PET-OMat-S (machine-learned potential) run on Hf2Ta3VC6 in P3m1, neutral point defect Vac_Ta (site 2 of 3), 48-atom supercell, referenced to the pure elements finished: ΔEf = 5.03 eV
r²SCAN run on HfRuGa5 in P4/mmm, neutral point defect C_i, 28-atom supercell, referenced to the pure elements finished: ΔEf = 1.43 eV